Calculated properties

## LiTlMoCl6 (lithium thallium molybdenum chloride) [C2, #5]
r²SCAN+U+rVV10 results
calculated band gap: 0.79 eV